formula & symmetry & system & functional & remark & result \\
\hline
CdOsF$_6$ & R$\bar{3}$, #148 & neutral F-site vacancy, calculated in a cell of 32 atoms & r2SCAN+rVV10 & - & spin polarisation near the Fermi level -99.77 %; net spin moment of the cell 9 μB \\
FeRh$_2$Al$_8$ & - & (001) thin film, about 11 Å thick, orientation given in the ordered crystal's axes, with indium in place of the outermost aluminum & DFT (PBEsol) & doubtful & spin polarisation near the Fermi level 5.77 %; largest spin moment on one atom 0.328 μB \\
Ag3CuCo2Sn2 & R-3m & - & hybrid DFT (HSE06) & doubtful & spin polarisation near the Fermi level -11.56 %; largest spin moment on one atom 1.989 μB \\
Ni3In & P63/mmc & Au substituting for Ni, 1 in 18 & vdW-DF-C09 & doubtful & spin polarisation near the Fermi level -9.74 %; net spin moment of the cell 1.455 μB \\
MnNiSn(110) & F$\bar{4}$3m, #216 & 10.2 Å thick layer & MS-B86bl & doubtful & spin polarisation near the Fermi level -0.23 % \\
CeZn$_5$ & P6/mmm, #191 & - & DFT (PBEsol) & doubtful & spin polarisation near the Fermi level 42.28 % \\
CoPt & - & (001) thin film, approximately 7 Å thick, with Rh on the outermost Pt sites & DFT (PBEsol) & - & spin polarisation near the Fermi level -31.38 %; largest spin moment on one atom 1.884 μB \\
Cs$_2$IrClBr$_5$ & I4mm, #107 & - & AM05 & doubtful: the smearing may have much effect on the result & spin polarisation near the Fermi level -31.44 %; largest spin moment on one atom 0.638 μB \\
2H-niobium(IV) selenide & - & Ru dopant on a Nb site, site fraction 1/8 & rVV10 & - & spin polarisation near the Fermi level -5.51 % \\
Co2Se3 & - & (0001) film, about 10 Å thick, with Cr for the outermost Co & DFT (r2SCAN) & - & spin polarisation near the Fermi level 57.58 % \\
HfCo$_5$ & F$\bar{4}$3m, #216 & neutral Co-site vacancy (16-fold site), calculated in a cell of 24 atoms & hybrid DFT (HSE06) & doubtful: the run may have ended in a false, metastable or unconverged electronic or spin state & spin polarisation near the Fermi level -4.94 %; net spin moment of the cell 29.02 μB; largest spin moment on one atom 1.908 μB \\
FePt$_3$Ga(001) & C2/c, #15 & 6.6 Å thick layer & DFT (r2SCAN) & doubtful & spin polarisation near the Fermi level -16.75 % \\
SrCu$_2$O$_3$ & Cmmm, #65 & Ru dopant on a Cu site, site fraction 1/12 & DFT (r2SCAN) & - & spin polarisation near the Fermi level -8.40 % \\
GdNiO3 & R-3c & - & hybrid DFT (HSE06) & - & spin polarisation near the Fermi level 100 %; largest spin moment on one atom 6.936 μB \\
Ni$_2$InO$_4$ & I4$_1$/amd, #141 & H dopant on an O site, site fraction 1/16 & hybrid DFT (HSE06) & - & spin polarisation near the Fermi level 100 %; net spin moment of the cell 13 μB; largest spin moment on one atom 1.669 μB \\
Ti$_2$Ta$_2$Co & I4/mmm, #139 & neutral Co-on-Ta antisite, calculated in a cell of 25 atoms & BEEF-vdW & - & spin polarisation near the Fermi level 0.10 %; largest spin moment on one atom 0.624 μB \\